r2SCAN run on MgCu8In3 in R3m finished: real part ε1 of the complex permittivity for 633 nm light = -17, ε″(633 nm) = 33
r2SCAN+rVV10 run on La4Bi3N2 in C2/m finished: real part ε1 of the complex permittivity for 633 nm light = 9.7, ε″(633 nm) = 7.1
r2SCAN run on YCuGa2Al in I-4m2 finished: real part ε1 of the complex permittivity for 633 nm light = -1.3, ε″(633 nm) = 22
r2SCAN run on WFeRuZn in F-43m finished: real part ε1 of the complex permittivity for 633 nm light = 9.4, ε″(633 nm) = 26
r2SCAN run on MgRh6As4 in P-6m2 finished: real part ε1 of the complex permittivity for 633 nm light = 5.1, ε″(633 nm) = 17
r2SCAN run on ScNiAl3 in Pnma finished: real part ε1 of the complex permittivity for 633 nm light = 0.58, ε″(633 nm) = 18
r2SCAN run on La2Ru3Al in P63/mmc finished: real part ε1 of the complex permittivity for 633 nm light = -1.7, ε″(633 nm) = 27
r2SCAN run on La6Mg5Sb in Cmmm finished: real part ε1 of the complex permittivity for 633 nm light = -7.6, ε″(633 nm) = 20
r2SCAN run on Ti3Fe2Ag in P4/mmm finished: real part ε1 of the complex permittivity for 633 nm light = -2.3, ε″(633 nm) = 21
r2SCAN run on YbPdIn4 in Cmcm finished: real part ε1 of the complex permittivity for 633 nm light = -12, ε″(633 nm) = 27
r2SCAN run on Sr2Ir2Zn in Immm finished: real part ε1 of the complex permittivity for 633 nm light = -2.0, ε″(633 nm) = 16
r2SCAN run on SrCaPt4 in F-43m finished: real part ε1 of the complex permittivity for 633 nm light = -7.5, ε″(633 nm) = 17
r2SCAN run on Sr2Pd5Si3 in Ibam finished: real part ε1 of the complex permittivity for 633 nm light = -10, ε″(633 nm) = 11
r2SCAN run on ScNi2Ge in P63/mmc finished: real part ε1 of the complex permittivity for 633 nm light = -0.49, ε″(633 nm) = 11
r2SCAN run on ZnIn2Ga9 in P4/mmm finished: real part ε1 of the complex permittivity for 633 nm light = -43, ε″(633 nm) = 27
r2SCAN run on CoPt2 in I4/mmm finished: real part ε1 of the complex permittivity for 633 nm light = -17, ε″(633 nm) = 25
r2SCAN run on SrLaPd4 in F-43m finished: real part ε1 of the complex permittivity for 633 nm light = -2.6, ε″(633 nm) = 22
r2SCAN run on La2Au3Ge in Fmmm finished: real part ε1 of the complex permittivity for 633 nm light = -2.0, ε″(633 nm) = 14
r2SCAN run on Ti3MoGa in Cmcm finished: real part ε1 of the complex permittivity for 633 nm light = 0.85, ε″(633 nm) = 29
r2SCAN run on Pd4Pt4Sn in I4/mmm finished: real part ε1 of the complex permittivity for 633 nm light = -14, ε″(633 nm) = 21
r2SCAN run on NbRhIrCu in F-43m finished: real part ε1 of the complex permittivity for 633 nm light = 9.5, ε″(633 nm) = 28
r2SCAN run on Cu2Au7Al2 in Immm finished: real part ε1 of the complex permittivity for 633 nm light = -13, ε″(633 nm) = 11
r2SCAN+rVV10 run on AlSbSe4 in C2/m finished: real part ε1 of the complex permittivity for 633 nm light = 9.1, ε″(633 nm) = 2.8
r2SCAN run on La2InGa3 in Fmmm finished: real part ε1 of the complex permittivity for 633 nm light = 3.5, ε″(633 nm) = 14